DFT results

Ti2Ni3Ir3 [Pmmm]
functional: r²SCAN
total spin magnetic moment with spin-orbit coupling: 0.85 μB per formula unit